First-principles data

an O vacancy with added H near the interface of monoclinic HfO2(001) on amorphous SiO2, 0.6 Å into the amorphous SiO2 from interface 1 by HISS (remark: one site in one model; the passivant doesn't stay bonded at the defect; not checked against measurements) => binding energy of H relative to a free H atom (positive if bound), charge state +2 before and after binding 0.38 eV
amorphous gallium-zinc oxide (1:5 Ga:Zn), O atom (neighbours Zn at 1.89 Å (which has 4 O), Zn at 1.91 Å (4 O), Zn at 1.92 Å (4 O)), defect-free, quenched sample 6, 1 eV broadening, energy scale calibrated to ZnO's measured peak by r2SCAN with half a core hole (remark: such values missed their lab check; a learned potential made the glass) => E_onset (O K-edge, σ = 0.25 Mb) 531.45 eV, center of mass of the O K-edge XAS spectrum between 528 and 548 eV 538.68 eV, O K-edge XAS peak position (1st of 3 peaks) 535.4 eV, O K-edge absorption peak energy (2nd of 3 peaks) 536.8 eV, energy of the 3rd of 3 peaks in the O K-edge XAS spectrum 544.6 eV
theta-Al2O3, H(i)-H(i) associate, charge +1, spin 1/2, about C1 symmetry, nucleus: O with 1 H at 1.55 Å and 3 Al at 1.78 to 1.93 Å, 1.55 Å from the atom with the most spin by DFT-HSE06 (remark: this charge is never the stable one) => ¹⁷O isotropic hyperfine coupling constant -129 MHz, axial component of the ¹⁷O hyperfine tensor, (A∥ − A_iso)/2 -29.8 MHz, CQ(¹⁷O) -0.80 MHz, asymmetry parameter η 0.28, atomic spin population (Voronoi partitioning) 0.179 electrons, s-orbital spin population in the atom's PAW sphere 0.015 electrons
zinc-blende GaP (space group F-43m), Ti on Ga's site, charge 0, spin 1/2, about D2 symmetry by DFT-HSE06 => total spin population on the Ga atoms 0.06 electrons, total spin population on the P atoms 0.00 electrons, total spin population on the Ti atoms 0.94 electrons
4H-SiC, Pd(Si), 4H polytype, charge +1, spin 1/2, on the hexagonal site of Si, about C3v symmetry, nucleus: Si with 4 C at 1.88 to 1.89 Å, 4.63 Å from the atom with the most spin, mean of 3 alike by PBEsol on HSE06 geometries (remark: the isotropic part lacks core polarization) => isotropic HFCC of ²⁹Si -3.51 MHz, ²⁹Si dipolar hyperfine coupling T (A∥ = a_iso + 2T) -0.70 MHz
a-Ga2O3, O atom (bonded to 3 Ga; to 2 Ga without the defect; 3.78 Å from the defect) at an O vacancy (charge +2; the missing O was bonded to 3 Ga; nearest metals Ga at 2.3 Å, Ga at 2.3 Å, Ga at 2.5 Å, Ga at 3.1 Å and Ga at 3.1 Å) by LAK on r2SCAN geometries (remark: such values missed their lab check; a learned potential made the glass) => ¹⁷O quadrupolar coupling constant C_Q 4.90 MHz
monoclinic HfO2 (space group P2_1/c, No. 14), Te(O), charge +1, spin 1/2, on the O site with 3 Hf at a mean 2.08 Å, about C1 symmetry by r2SCAN on HSE06 geometries (remark: this charge is never the stable one) => total spin population on the Hf atoms 0.12 electrons, total spin population on the O atoms 0.43 electrons, total spin population on the Te atoms 0.45 electrons
Mo (space group Im-3m, No. 229), freestanding 1.18 nm thick membrane with (111) surface orientation, made, 13 atomic layers, with 5.8 N atoms/nm² adsorbed in an ordered layer on the top face by RPBE on rescaled r2SCAN geometries => N(EF) per atom of the conductor 0.845 states/(eV atom)
clean (001) surface of monoclinic ZrO2, ordered monolayer of the carboxylic acid C9H18O2 (R-COOH → RCOO* + H*, R = octyl, H* on a surface anion) by optB88-vdW on rev-vdW-DF2 geometries (remark: this kind of calculation missed its lab check; at one density or more, includes a rearrangement of the surface) => most favorable packing density by energy per molecule (2.48 or 3.73) 2.48 molecules/nm²
HfZrO4 (space group Pc), Si on Hf's site next to W on Hf's site, polar orthorhombic phase, Hf and Zr in alternate (001) planes, charge -1, spin 3/2, about C1 symmetry, nucleus: Zr with 7 O at 2.05 to 2.28 Å, 3.42 Å from the atom with the most spin by r2SCAN on HSE06 geometries (remark: hardly checked against measurements for such a metal; the isotropic part lacks core polarization; in a test radical the isotropic part was over 25% off the all-electron value) => b(⁹¹Zr) (axial hf coupling, A∥ = a + 2b) -0.26 MHz
Sc+P co-substituted Hf0.5Zr0.5O2 with the tetragonal P42/nmc structure (cation-site fractions: 3.12% Sc, 3.12% P), stress-free, one quasi-random Hf15Zr15ScPO64 cell by DFT-r2SCAN (remark: the same calculation in r2SCAN+rVV10 missed its lab check) => relative energy with respect to the ferroelectric Pca2_1 phase -14.2 meV per formula unit
unsupported 8-cation-layer slab model of the (110) surface of cubic fluorite CeO2 (Fm-3m), at +2% biaxial strain, bare by one-shot HSE06 on r2SCAN+rVV10 orbitals and geometries (remark: not checked against measurements; the k-mesh can miss a band edge) => ionization energy averaged over both surfaces 5.74 eV
Ca+Mo co-substituted HfO2 with the tetragonal P42/nmc structure (cation-site fractions: 3.12% Ca, 3.12% Mo), stress-free, one quasi-random Hf30CaMoO64 cell by DFT-r2SCAN (remark: not checked against measurements; the tetragonal cell is distorted, and is tetragonal only on average) => direction-averaged optical permittivity 4.75
(V_N + H) near the interface of Al0.25Ga0.75N(0001) with overlying Al2O3, 1.5 Å into the Al0.25Ga0.75N from interface 1, the Ga face, (0001), of Al0.25Ga0.75N against Al2O3 by HISS (remark: one site in one model; the passivant doesn't stay bonded at the defect; includes a wider rearrangement of the stack; its depth differs with its charge; the same calculation in HSE06 missed its lab check) => +4/+2 trap level above the Al0.25Ga0.75N valence band edge 2.60 eV, +2/0 trap level above the Al0.25Ga0.75N valence band edge 3.10 eV
amorphous HfO2 film on amorphous InGaZnO4, model's only O atom bonded to two Hf and two In in the amorphous HfO2 in a stack by PBEsol on HSE06 geometries (remark: atoms' shifts narrowly missed their lab check; one small model of the interface) => O 1s ΔBE (initial state) vs. the a-HfO2 interior average 0.68 eV
aqueous-phase process Si(NH2)3(NHSiF3) + H3PO4 → Si(NH2)4 + SiF3(OP(O)(OH)2), undissociated molecules at 1 mol/L in pure water, no explicit solvent by ωB97M-V/C-PCM//B3LYP-D4 (remark: checked against only a few measurements) => ΔrG(25 °C) -0.1 kJ mol⁻¹
amorphous In-Ga-Zn oxide (In:Ga:Zn = 3:2:1), Ga atom (bonded to 4 O; to 5 O without the defect; 3.30 Å from the defect) at interstitial H (charge -1; as a hydroxyl; nearest metals Ga at 2.3 Å, Ga at 2.5 Å, In at 2.6 Å, In at 3.1 Å and In at 3.2 Å) by HSE06 on r2SCAN geometries (remark: such values missed their lab check; a learned potential made the glass; metals trap two of the electrons, and in HSE06 such forms are almost never as stable as charge +1; includes a lasting rearrangement of the glass) => ⁷¹Ga QCC (C_Q) -18.2 MHz
clean (110)-oriented InAs surface, reaction H2Se(g) → SeH* + H* (dissociative adsorption; SeH goes to the In atom and H to the As atom) at two bonded surface atoms (bare In and bare As), 1.57 nm² cell by r2SCAN+rVV10 => difference in zero-point energy between the transition state and the adsorbed state -0.07 eV, change in the transition-state energy on including ZPE, versus separated reactants -0.03 eV, change in zero-point energy on adsorption, before reaction 0.04 eV, zero-point energy correction to the reaction energy from the separated reactants to the product 0.04 eV
bare bixbyite Y2O3(111), reaction YCl3* + CH3CN(g) → YCl3(CH3CN)* at a top Y atom (originally bonded to 5 O), 1.94 nm² cell by RPBE//r2SCAN+rVV10 (remark: not checked against measurements; a state may be metastable) => ΔE_rxn for the ligand-uptake step 0.02 eV
(101) surface of α-cristobalite SiO2 with 4.9 Q³ silanols per nm², reaction O-Zr(NEtMe)3* + H → O-Zr(NEtMe)2(NMeCHMe)* + H2 (hydrogen abstraction by a radical; following O-H* + Zr(NEtMe)4 → O-Zr(NEtMe)3* + HNEtMe; the grafted Zr is bonded to one O and one OH of the surface), 1.63 nm² cell by r2SCAN+rVV10 => ΔE_ZPE of reaction, separated products minus separated reactants -0.10 eV
Ir(111) with a (2×2) O adlayer at quarter-monolayer coverage in fcc hollows, band of the skeletal bend at C bonded to three C and Pt (mixed with the Pt-C stretch of CH bonded to two C, Ir and Pt; the lower in wavenumber of 2 such; one mode per cell) at the reacting site after the step Pt(MeCp)Me3 → C9H15Pt* + H* (Pt(MeCp)Me3 dissociates at a C-H bond of the ring's methyl), 1.0 nm² cell by DFT-PBEsol (remark: not checked against measurements; the product may have lower forms) => per-cell infrared absorption intensity for light polarized normal to the surface 7.1 km/mol
amorphous indium-gallium oxide (3:1 In:Ga), O atom (of those within 4 Å) whose 1s level changes most at an O vacancy (charge +2) by r2SCAN with half a core hole (remark: such values missed their lab check; a learned potential made the glass; some sites aren't minima in HSE06; some sites include a lasting rearrangement of the glass) => mean change in the O K-edge absorption threshold of each atom on introducing the defect, over the 6 O atoms bonded to 3 In -0.50 eV, site-averaged O K-edge onset shift ΔE_onset for O bonded to 3 In and 1 Ga (6 sites, relative to the same atom in the defect-free cell) -0.04 eV, mean change in the O K-edge absorption threshold of each atom on introducing the defect, over the 8 O atoms bonded to 4 In -0.13 eV, change in centroid energy of an atom's O K-edge absorption on introducing the defect, average of 35 sites -0.15 eV, shift in the centre of gravity of the O K-edge absorption with respect to the same atom in the absence of the defect, minimum across 35 sites -0.81 eV, O K-edge absorption centroid shift relative to the same atom without the defect, maximum over 35 sites 0.41 eV
gas-phase dissociative ionization e⁻ + V(NtBu)Cl3 → VCl3 + NtBu⁺ (rearranged) + 2 e⁻ by r2SCAN-D4//ωB97X-D3(BJ) (remark: not checked against measurements; the double hybrid and the other functionals disagree) => Eth (thermochemical, 0 K) 10.11 eV
wurtzite AlN (space group P6_3mc, No. 186), Ti(Al)-Sc(Al) associate, charge 0, spin 1/2, about Cs symmetry, nucleus: N with 2 Al at 1.85 Å, 1 Sc at 2.03 Å and 1 Ti at 2.03 Å, 2.03 Å from the atom with the most spin by PBEsol on HSE06 geometries => ¹⁴N Fermi contact hyperfine constant -3.56 MHz, axial part b of the ¹⁴N hyperfine interaction (A∥ = a_iso + 2b) 1.59 MHz, CQ(¹⁴N) -1.05 MHz, atomic spin population (Voronoi partitioning) 0.044 electrons